Simulation summary

compound, space group, method, remark, mixing energy relative to MgSb2 and MgAs2 in the Cmce structure [meV per atom]
MgSbAs, "Cmc2_1, #36", HSE, doubtful: it includes the strain energy of another functional's geometry, 16.73